| formula | case | theory | result |
|---|---|---|---|
| O2 adsorbed on fluorinated monoclinic ZrO2(001), with 7.5 bridging F per nm² | coverage 0.93 per nm², intact | r²SCAN+rVV10 | minimum O-Zr distance between adsorbate O and surface Zr 2.69 Å; largest O-O bond length change, adsorbed minus free molecule -0.001 Å |
| O₂ on unpassivated ZrN(100) | molecular adsorption, coverage 0.73 nm⁻² | rev-vdW-DF2 | minimum O-Zr distance between adsorbate O and surface Zr 2.06 Å |